We ran RPBE//rev-vdW-DF2 on the H-elimination step cyclo[C(CHCH3)CH(O)CHCHCH]* → cyclo[C(CHCH2)CH(O)CHCHCH]* + H* on an Rh(100) slab and found that its energy barrier for the surface reaction from the adsorbed initial state is 0.61 eV.